Compound & Space group & measured & Theory & Result \\
\hline
Y$_3$Ag$_3$ZrSe$_8$ & R-3m & - & r2SCAN+rVV10 & Zr quadrupolar coupling constant C$_Q$ (absolute value) 1.51 MHz; position of the highest-frequency peak in the zirconium NQR spectrum 0.453 MHz \\
C$_{17}$H$_{13}$F$_3$O$_2$S & P-1 & - & r2SCAN+rVV10 & principal EFG component V$_{zz}$ at the S site -24.1 ×10²¹ V/m²; sulfur electric field gradient (EFG) asymmetry parameter 0.79; S quadrupolar coupling constant C$_Q$ (absolute value) 40.4 MHz; position of the highest-frequency peak in the sulfur NQR spectrum 22.2 MHz \\
calcium ferrite-type MgAl$_2$O$_4$ & - & bulk modulus = 213 GPa (calcium ferrite type, pressure derivative fixed to 4) & r2SCAN & pressure derivative of the band gap 53.1 meV/GPa; theoretical band gap volume deformation potential -11.4 eV; theoretical direct-gap volume deformation potential a$_V$ -11.4 eV; hydrostatic bulk modulus 215 GPa \\
NaPbCrF$_6$ & P-31c & - & r2SCAN+U & mean atomic volume 14.9 Å^3/atom \\
CaNi4O8 & R-3m & - & r2SCAN+U shifted to the HSE06 gap & zero-frequency electronic refractive index 2.47; ion-clamped dielectric constant 6.09; refractive index at 589 nm 2.78; birefringence Δn at long wavelengths 0.466; double refraction for 589 nm light 0.680; direct absorption edge (α = 1 μm⁻¹) 2.29 eV \\
Zr$_4$Mn$_2$In$_5$ & P2/m & - & r2SCAN & elastic stiffness constant C$_{44}$ 65.4 GPa; elastic stiffness constant C$_{55}$ 45.7 GPa; elastic stiffness constant C$_{66}$ 68.7 GPa; elastic stiffness constant C$_{15}$ -14.0 GPa; elastic stiffness constant C$_{25}$ -2.5 GPa; elastic stiffness constant C$_{35}$ 4.6 GPa \\
MgZn$_4$Te$_5$ & P3m1 & - & r2SCAN+rVV10 & mean net atomic charge of Mg from Bader analysis 1.60 e; mean net atomic charge of Zn from Bader analysis 0.61 e; mean net atomic charge of Te from Bader analysis -0.81 e \\
Ni$_5$AlSb & P4/mmm & - & r2SCAN & mean net atomic charge of Ni from Bader analysis -0.45 e; mean net atomic charge of Al from Bader analysis 2.05 e; mean net atomic charge of Sb from Bader analysis 0.20 e \\
C$_{13}$H$_{21}$NO$_4$S & C2 & - & r2SCAN+rVV10 & electron m* (∥ b) 1.4 mₑ; electron effective mass at 9° from c* 1.9 mₑ; electron effective mass along a direction 9° from [100] 2.5 mₑ \\
BaMgAg$_2$Zn$_2$ & P-3m1 & - & r2SCAN & per-atom electron population of the occupied Ba(5p) states 6.0; barycentre of the filled part of the Ba 5p band referenced to the Fermi energy -14.05 eV; per-atom electron population of the occupied Ag(4d) states 9.9; barycentre of the filled part of the Ag 4d band referenced to the Fermi energy -5.19 eV; per-atom electron population of the occupied Zn(3d) states 10; barycentre of the filled part of the Zn 3d band referenced to the Fermi energy -7.47 eV \\
Na3OsN3 & Cmcm & - & r2SCAN + SOC & spin splitting ΔE$_{VB}$ 0.00 meV; valence-band spin-splitting coefficient α 0.00 eV Å; conduction band spin-splitting energy 0.00 meV; linear spin-splitting coefficient of the conduction band 0.00 eV Å \\
In$_2$NbCl$_4$F$_2$ & C2/m & - & HSE06 & theoretical band-gap energy 2.22 eV \\
BaYON & Pca21 & - & r2SCAN & per-atom electron population of the occupied Ba(5p) states 5.8; barium 5p band centre (filled states only, valence band top at zero) -11.92 eV; per-atom electron population of the occupied Y(4d) states 1.6; yttrium 4d band centre (filled states only, valence band top at zero) -1.39 eV; per-atom electron population of the occupied O(2p) states 5.2; oxygen 2p band centre (filled states only, valence band top at zero) -2.27 eV \\
MoRh6Pt & P4/mmm & - & r2SCAN & bulk elastic modulus 283 GPa \\
Fr$_3$Rb$_2$(O$_2$)$_4$ & C2/m & - & r2SCAN+rVV10 & first-neighbor distance r(O–O) 1.33 Å; minimum Rb–O interatomic distance 2.73 Å; minimum Fr–O interatomic distance 2.99 Å \\
Cs2TeBr4Cl2 & I4/mmm & - & r2SCAN+rVV10 & energy offset between the first and second valence bands 0.83 eV \\